Crystal & Space group & Case & experiment & Functional & Result \\
\hline
monoclinic ZrTaWSi$_6$ & P2, monoclinic & uniaxial [010] strain of +1.5% & - & RPBE & density of states within about 0.2 eV of the Fermi level 0.310 states/eV per atom \\
tetragonal BaSnNb$_2$O$_6$ & P4/mmm, tetragonal & - & - & PBE & density of states within about 0.2 eV of the Fermi level 0.305 states/eV per atom \\
hexagonal NbTaN$_2$ & P-6m2, hexagonal & same cell size and shape as NbVN$_2$ & - & WC & density of states within about 0.2 eV of the Fermi level 0.102 states/eV per atom \\
tetragonal TaNbGa$_6$ & P4/mmm, tetragonal & -1.5% isotropic strain within the (001) plane & - & LDA & density of states within about 0.2 eV of the Fermi level 0.162 states/eV per atom \\
monoclinic Hf$_2$Zr$_3$N$_5$ & C2/m, monoclinic & +2.4% isotropic strain within the (010) plane & - & optB88-vdW & density of states within about 0.2 eV of the Fermi level 0.321 states/eV per atom \\
Ta4TiN5 & P-6m2 & - & - & PBEsol & density of states within about 0.2 eV of the Fermi level 0.311 states/eV per atom \\
tetragonal SrNi$_2$Ge$_2$ & I4/mmm, tetragonal & pressure: 9 GPa & - & PBE & density of states within about 0.2 eV of the Fermi level 0.656 states/eV per atom \\
tetragonal ZrAgZnC$_2$ & I-4m2, tetragonal & -0.8% isotropic strain within the (001) plane & - & PBE & density of states within about 0.2 eV of the Fermi level 0.437 states/eV per atom; energy relative to the unstrained cell 1.462 meV/atom; mean in-plane stress, positive in tension -1.563 GPa \\
cubic In & Im-3m, cubic & - & In (A6, I4/mmm): shear modulus = 3.68 GPa; In (I4/mmm): Young's modulus = 11 GPa (293 K) & PBE & density of states within about 0.2 eV of the Fermi level 0.489 states/eV per atom; elastic constant C11 34.24 GPa; elastic constant C12 34.18 GPa; elastic constant C44 9.02 GPa; shear modulus (Hill average) 2.96 GPa; Young's modulus (Hill average) 8.60 GPa \\
Mn3RhN & Pm-3m & at 12 GPa & - & PBE & density of states within about 0.2 eV of the Fermi level 1.298 states/eV per atom \\
rhombohedral Ta$_2$Nb$_2$MoC$_5$ & R-3m, rhombohedral & - & - & PBE & density of states within about 0.2 eV of the Fermi level 0.400 states/eV per atom \\
cubic LiIrIn$_2$ & Fm-3m, cubic & - & - & MS2 & density of states within about 0.2 eV of the Fermi level 0.375 states/eV per atom; mean Fermi velocity 8.792 10⁵ m/s \\